Calculated properties

At the r²SCAN+rVV10 level, FE Hf0.5Zr0.5O2(111) (Pca2_1) between (111)-oriented rhodium plates with no voltage across them (6 cation planes thick, ordered alloy, fcc Rh strained to fit the film, abrupt single-domain model, polarization counted from cubic fluorite, with 1/2 O removed and 1/2 F added for each outermost cation at its top interface, polarized away from the top interface, planes counted from the interface that the polarization points away from) (remark: not checked against measurements) shows a DOS(EF) of cation plane 1 of 0.052 per eV per cation, a DOS(EF) of cation plane 2 of 0.0025 per eV per cation, a DOS(EF) of cation plane 3 of 0.00014 per eV per cation, a DOS(EF) of cation plane 4 of 0.00019 per eV per cation, a DOS(EF) of cation plane 5 of 0.0037 per eV per cation and a DOS(EF) of cation plane 6 of 0.070 per eV per cation. At the DFT (r2SCAN) level, a Zn atom (bonded to 4 O; 3.27 Å from the defect) at an O vacancy holding one H (charge -1; as H on metal; the missing O was bonded to 2 In and 2 Zn; nearest metals Zn at 1.8 Å, Zn at 1.9 Å, In at 2.4 Å, In at 3.1 Å and Zn at 3.5 Å) in amorphous In-Ga-Zn-O (In:Ga:Zn = 2:1:3) (remark: not checked against measurements; a learned potential made the glass; the structure isn't a minimum in HSE06; it may ionize in a larger cell; metals trap two of the electrons, and in HSE06 such forms are almost never as stable as charge +1; without the cell's charged background, about 0.2 eV higher per unit of positive charge; with the core hole its sign may differ) shows an initial-state ΔBE(Zn 1s) vs. the Zn mean in the defect-free film of -0.24 eV and a Zn 1s binding energy shift in the initial-state approximation, relative to the same atom without the defect of -0.17 eV. At the DFT (r2SCAN) level, Tl-doped 3C-SiC (F-43m, 7.6×10²⁰ cm⁻³, 1.56% of Si sites substituted) (neutral dopants on a regular lattice, r2SCAN cell of the dopant-free crystal, SOC off) (remark: not checked against measurements; its carriers are neither clearly free nor bound) shows a magnetic moment per impurity atom of 0.97 Bohr magnetons, a μ(Tl) of 0.07 Bohr magnetons and a magnetic moment on the atoms neighboring Tl of 0.27 Bohr magnetons. At the G0W0@ωB97X-D3(BJ)//ωB97X-D3(BJ) level, gaseous SiH2(nBu) (name: butyldihydridosilicon) (remark: not checked against measurements) shows a negative of the energy of occupied level 13 relative to vacuum, counted from the highest, degenerate levels grouped of 19.5 eV, a negative of the energy of occupied level 14 relative to vacuum, counted from the highest, degenerate levels grouped of 20.9 eV, a negative of the energy of occupied level 15 relative to vacuum, counted from the highest, degenerate levels grouped of 23.4 eV and a negative of the energy of occupied level 16 relative to vacuum, counted from the highest, degenerate levels grouped of 25.4 eV. According to r²SCAN+rVV10, a Si atom (bonded to H and 3 N) of intact adsorbed SiH(NMe2)3 on hydroxylated monoclinic ZrO2(-111), with 4.5 bridging OH per nm² (coverage 0.75 per nm²) (remark: a bond of the surface opens) has a silicon–hydrogen bond length of 1.47 Å, a minimum Si–N bond length of 1.72 Å, a d_max(Si–N) of 1.78 Å and a height relative to the topmost heavy atom of the surface before adsorption of 1.8 Å. At the transition-state theory with Eckart tunneling on r²SCAN-D4//ωB97X-D3(BJ) level, the vapor-phase abstraction reaction of SiCl(CH3)3 with oxygen atoms producing SiCl(CH2)(CH3)2 and OH shows a decadic logarithm of the reaction rate constant in cm³ per molecule per second at 100 °C in the high-pressure limit of -9.7, a decadic logarithm of the reaction rate constant in cm³ per molecule per second at 200 °C in the high-pressure limit of -10.0, a decadic logarithm of the reaction rate constant in cm³ per molecule per second at 300 °C in the high-pressure limit of -10.2 and a decadic logarithm of the reaction rate constant in cm³ per molecule per second at 400 °C in the high-pressure limit of -10.4. At the DFT (PBEsol) level, BAs (boron arsenide) (F-43m) (sheared along [11-2] on the (111) plane with hydrostatic pressure held at 4 GPa, remaining stresses relaxed, stress and strain referenced to the hydrostatically compressed crystal) shows a shear component of the Cauchy stress at an imposed shear strain of 42% of 18.4 GPa, a shear component of the Cauchy stress at an imposed shear strain of 45.5% of 18.6 GPa, a shear component of the Cauchy stress at an imposed shear strain of 49% of 18.5 GPa, a shear component of the Cauchy stress at an imposed shear strain of 52.5% of 18.4 GPa and a shear component of the Cauchy stress at an imposed shear strain of 56% of 17.8 GPa. According to CCSD(T)//ωB97X-D3(BJ), the gas-phase reaction SiHCl(OH)2 + H2O → SiH(OH)3 + HCl has a heat of reaction ΔH at 298 K of -13.0 kJ mol⁻¹. At the RPBE//r²SCAN+rVV10 level, the reaction O-H* + O-Ga(OH)2* → (O)2Ga(OH)* + H2O (condensation; following O-H* + GaMe3 → O-GaMe2* + CH4 and then O-GaMe2* + H2O → O-GaMe(OH)* + CH4 and then O-GaMe(OH)* + H2O → O-Ga(OH)2* + CH4; the grafted Ga is bonded to one O and one OH of the surface) on hydroxylated α-Al2O3(0001) slab carrying 15.3 bridging OH groups per square nanometre (simulation box cross-sectional area: 1.37 nm2) (remark: not checked against measurements; the path ends above the lowest product, and the step's own rise may be far lower) shows an overall barrier height including desorption, max(Ej − Ei) over all states i and later states j of 0.87 eV. At the LAK on r²SCAN geometries level, an In atom (bonded to 4 O; 3.36 Å from the defect) at interstitial H (charge +1; as a hydroxyl; nearest metals In at 2.5 Å, In at 2.6 Å, In at 2.6 Å, In at 2.8 Å and In at 3.1 Å) in amorphous In-Ga-Zn-O (In:Ga:Zn = 10:1:1) (remark: such values missed their lab check, which had only other elements; a learned potential made the glass; includes a lasting rearrangement of the glass) shows a C_Q(¹¹⁵In) of 305 MHz. According to PBE0-D3(BJ) on r²SCAN+rVV10 geometries, the reaction Ge-Se + H2O → Ge-OH + H-Se of one molecule with one Ge-Se bond in amorphous GeSe2 network (one representative site, d(Ge–Se) = 2.39 Å, ∠Ge–Se–Ge = 78°, attacked Ge bound to 4 Se, leaving Se to 2 Ge) (remark: a learned potential made the glass; the highest of 2 saddles) has a calculated Eg (Γ point, TS) of 2.34 eV. According to r²SCAN ΔSCF on r²SCAN+rVV10 geometries, a Mg atom (bonded to 2 C, and to 2 O of the surface) of intact adsorbed MgCp2 on bare anatase TiO2(101) (coverage 0.86 per nm²) (remark: its lab check passed, but had no case like this; partly dissociated, with a bond stretched by over 18%; its calibration, in a metal, may not carry over) has an EB(Mg 2p3/2) (adsorbate-free surface E_vac = 0, calibrated to one experimental line) of 55.72 eV. At the r²SCAN molecular dynamics level, one impact of a neutral 50 eV Ar atom on initially bare Si(100), with buckled dimers (p(2×2)), after adding 10.2 Cl per nm² (incident along the normal, aimed at a point 0.1 Å from the middle of the widest gap between the top atoms, on a line that passes 0.29 Å from Cl 1.1 Å below the top and 0.60 Å from Si 3.0 Å below the top, slab at 0 K, depths below the host's highest atom, negative above it) (remark: one trajectory, not a mean) shows a projectile nearest-neighbour distance after 35.3 fs of 3.03 Å, a projectile nearest-neighbour distance after 52.4 fs of 2.48 Å, a projectile nearest-neighbour distance after 123.2 fs of 2.94 Å, a projectile nearest-neighbour distance after 206.6 fs of 3.62 Å, a projectile nearest-neighbour distance after 290.3 fs of 3.89 Å and a projectile nearest-neighbour distance after 374.3 fs of 3.82 Å. According to DFT (r2SCAN), Cr_Ti in RuTi (Pm-3m) (remark: not checked against measurements) has a dissolution energy of Cr with elemental bulk Cr and Ti as reference states of 2.06 eV. At the optB88-vdW//rev-vdW-DF2 level, hydrogen loss from adsorbed CH3OH (CH3OH* → CH2OH* + H*) on the Si/Ti-terminated C54-TiSi2(131) slab with bulk axes a < b < c (remark: not checked against measurements) shows a ΔrE for separately adsorbed species of 0.38 eV. At the r²SCAN+rVV10 level, a rearranged configuration of a-SiO2 with surface OH after HF adsorption at 2.8 molecules/nm² (periodic surface cell, 1.45 nm² in area) (remark: a rebuilt layer, which a real surface needn't reach; one patch of a glass that a learned potential made) shows a mean net atomic charge (Bader) after modification, surface O with 1 added H neighbours of -1.34 e.